DFT results

DFT (PBEsol) run on rhombohedral Ba3 O6 Se1 (space group #148) finished: calculated smallest direct gap = 2.796 eV
r2SCAN meta-GGA run on triclinic ordered SrZn₀.₇₅Hg₀.₂₅As (space group #1) (remark: doubtful) finished: calculated smallest direct gap = 1.213 eV
DD-RSH-CAM run on BaLaAgS3 (space group Cmcm), -1.5% uniaxial strain along [001] finished: calculated smallest direct gap = 3.439 eV
HSE06+D3 run on hexagonal ordered BCl₁.₅I₁.₅ (space group #174), at 1 GPa finished: calculated smallest direct gap = 3.717 eV
HSE06 hybrid DFT run on CdCN2 (space group I-4m2) finished: calculated smallest direct gap = 4.376 eV
HISS run on rhombohedral Ba1 I6 Pb2 (space group #166) finished: calculated smallest direct gap = 3.264 eV
HISS run on hexagonal Lu1 N2 Ta1 (space group #194) (remark: doubtful) finished: calculated smallest direct gap = 0.839 eV
HSE06 hybrid DFT run on tetragonal Ag2 Cu1 S4 Sb1 (space group #82) finished: calculated smallest direct gap = 1.104 eV, hole mass (harmonic mean over directions) = 0.394 m_e
HSE06 hybrid DFT run on orthorhombic Ca1 Hg1 P2 Sr1 (space group #36) finished: calculated smallest direct gap = 1.202 eV
WC run on tetragonal Ag2 K1 P1 Se4 (space group #121) (remark: doubtful: the gap is so narrow that the bands may be crossed or inverted) finished: calculated smallest direct gap = 0.696 eV
HISS run on rhombohedral ordered Ga₀.₈Al₀.₂As₀.₆Sb₀.₄ (space group #160) finished: calculated smallest direct gap = 0.791 eV
DFT (PBEsol) run on orthorhombic Ag3 P1 Se4 (space group #31) finished: calculated smallest direct gap = 0.501 eV